## zeta-niobia, Al on the Nb site
HSE results
magnitude of the Al displacement from its lattice site for defect charge 0: 0.23 Å

## Rh(111) (clean), band of the Rh-C stretch of C bonded to Ni, O and Rh (mixed with the skeletal bend at Ni bonded to three C and three Rh; one mode per cell) at the reacting site after the step Ni(CO)4 → Ni(CO)3* + CO*, slab model with a cell area of 1.0 nm²
GGA-PBEsol results
remark: not checked against measurements; the product may have lower forms
infrared intensity per cell for polarization perpendicular to the surface: 1.7 km/mol

## amorphous indium gallium zinc oxide with an atomic ratio of In:Ga:Zn = 2:1:2, O atom (bonded to 2 In, 1 Ga and 1 Zn; 3.43 Å from the defect) at interstitial H (charge +1; as a hydroxyl; nearest metals Ga at 2.5 Å, Ga at 2.5 Å, Zn at 2.6 Å, In at 2.7 Å and In at 2.7 Å)
r²SCAN results
remark: not checked against measurements; a learned potential made the glass; includes a lasting rearrangement of the glass; without the cell's charged background, about 0.2 eV higher per unit of positive charge; with the core hole its sign may differ
initial-state O 1s core-level shift (CLS) from the mean O binding energy in the defect-free film: 0.06 eV
O 1s binding energy shift without final-state effects, relative to the same atom in the absence of the defect: 0.22 eV

## HF-mediated Ga–P bond scission in the GaP model cluster Ga(OH)₂(H₂O)-PH₂ in water, with 4 extra explicit water molecules and 1 M etchant, route where the new group first attaches to the metal
ωB97M-V/C-PCM//B3LYP-D4 results
remark: this method missed its lab check; includes the metal's uptake of water; the metal may hold too few waters
Gibbs free energy of Int-1 referenced to reactants at infinite separation, bond whole, no new group besides water on the metal, T = 25 °C: -5.3 kJ/mol